Calculated properties

formula; symmetry; theory; result
Bi2ZnO4; #12; r2SCAN+rVV10; volume 14.7 Å³/atom
Y2Se3(001) surface; #70; r2SCAN+rVV10; surface energy 0.65 J/m2